Crystal	Space group	System	Method	Tensile surface stress averaged over directions [N/m]
Fe5B6(131)	Cmmm, no. 65	outermost layer B, subsurface Fe2B2	r²SCAN	3.8
Cu2Cr3TaS8	R-3m	(10-11) surface, ending in half a plane of Cr over Cu	r²SCAN	-0.7
LaY5S6	C2/m	(10-1) surface, ending in LaY5S6 over LaY5S6	r²SCAN	1.9
Mg4Ir7As6	Im-3m	(100) surface, ending in half a plane of Mg4Ir2 over As	r²SCAN	2.2
Y2Mg(001)	Cmcm, no. 63	outermost layer Y2Mg, subsurface Y2Mg	r²SCAN	0.5
KSn2Br5(001)	I4/mcm, no. 140	outermost layer half a plane of Sn2Br, subsurface 2 Br	r2SCAN+rVV10	0.4
beta-MoO3	P21/c	(010) surface, ending in O over half a plane of O and Mo	r²SCAN	1.2
BaAu2GeS4(001)	C2221, no. 20	outermost layer half a plane of Ba, subsurface S	r²SCAN	0.1
CaIr2ZnSi(100)	P4/nmm, no. 129	outermost layer CaIr2ZnSi, subsurface CaIr2ZnSi	r²SCAN	1.0
NaCl-type SnSb(110)	-	outermost layer SnSb, subsurface SnSb	r2SCAN+rVV10	0.7
NiRhP	P4/nmm	(111) surface, ending in P over Rh	r²SCAN	2.7
IrF5(100)	C2/c, no. 15	outermost layer F, subsurface F and IrF	r2SCAN+rVV10	0.0
alpha-TiO(010)	-	outermost layer TiO, subsurface TiO	r²SCAN	2.9
B2SeS2(110)	I41md, no. 109	outermost layer BS, subsurface Se	r²SCAN	-0.9
MnP-type IrSi(001)	-	outermost layer Si, subsurface Ir	r²SCAN	-2.2
orthorhombic perovskite BaPuO3(001)	-	outermost layer 2 O, subsurface O	r²SCAN	0.7
wolframite-type NiMoO4(010)	-	outermost layer 2 O, subsurface Ni	r2SCAN+U	1.2
pyrite-type GeN2(110)	-	outermost layer N, subsurface Ge2N2	r²SCAN	-3.1
Ta(211)	Im-3m, no. 229	outermost layer half a plane of Ta, subsurface Ta	r²SCAN	2.6
half-Heusler HfRuSb(100)	-	outermost layer half a plane of Ru, subsurface HfSb	r²SCAN	1.3
CsCdAuS2	Cmme	(010) surface, ending in half a plane of Cs over S	r2SCAN+rVV10	-0.1
TaWB(001)	Cmcm, no. 63	outermost layer half a plane of TaWB, subsurface TaWB	r²SCAN	3.6
BaGeSiS4(110)	P21/m, no. 11	outermost layer S, subsurface S and BaGe	r2SCAN+rVV10	-0.1
Ba3V2Se8(01-15)	R-3m, no. 166	outermost layer 3 Se, subsurface Se	r2SCAN+rVV10	0.9
gillespite II (BaFeSi4O10)	-	(001) surface plane, outermost layer Ba, subsurface 2 O	r2SCAN+U	-1.5
SrRhGe3(100)	I4mm, no. 107	outermost layer SrRhGe3, subsurface SrRhGe3	r²SCAN	1.3
ScCo3Si2(0001)	P6/mmm, no. 191	outermost layer half a plane of ScSi2, subsurface 3 Co	r²SCAN	1.4
Ti(10-10)	P6/mmm, no. 191	outermost layer half a plane of Ti, subsurface Ti	r²SCAN	1.3
Pt2Al3(01-11)	P-3m1, no. 164	outermost layer Al, subsurface Pt	r²SCAN	0.7
U2O2Cl5(100)	Cmmm, no. 65	outermost layer 2 Cl, subsurface U2O2Cl	r²SCAN	0.0
Ba2SiSe4(10-1)	P21/m, no. 11	outermost layer Ba, subsurface Se	r2SCAN+rVV10	0.2
PrRe4Si2(001)	Cmmm, no. 65	outermost layer half a plane of PrRe2, subsurface Re2Si2	r²SCAN	1.8